- Ir2Ca3B (space group C2/c), neutral calcium-on-iridium antisite (Ca_Ir), 24-atom supercell, referenced to the pure elements: PET-OMAD-S (machine-learned potential) E_f 2.69 eV
- ordered Sn0.5Ge0.5Sb2Te4 (space group Pm), 2D form, 1L: HSE06+D3(BJ) calculated band gap Eg 0.44 eV
- CaPt2GaSi (space group P4/nmm), (100) surface, 6.2 Å film: TM work function φ 3.96 eV
- Ni2HfAs2 (space group P-3m1), neutral vacancy on the arsenic sublattice (V_As), 30-atom supercell, referenced to the pure elements: PET-OMat-S (machine-learned potential) E_f 2.68 eV
- (100) TaBa2RbO5 surface (space group Immm), slab thickness = 4.0 Å: r²SCAN E_vac − E_CBM 0.91 eV
- MgBaAsH (space group P4/nmm): PBEsol electron effective mass 0.57 m_e
- ordered Hf0.5Zr0.5Si2 (space group P-1): PET-OMAD-S (machine-learned potential) transverse sound velocity vt of the polycrystalline aggregate 3.759 km/s, elastic Debye temperature θD 489.9 K
- Co4Fe3 (space group R-3m), copper substituting for cobalt (Cu_Co) (site 2 of 2), 1 of 16 replaced: LDA electronic density of states near the Fermi level (within about 0.4 eV) 1.078 states/eV per atom, spin polarisation near the Fermi level -62.62 %, net spin magnetization integrated over the cell 56.5 Bohr magnetons, largest atomic spin magnetic moment 2.608 Bohr magnetons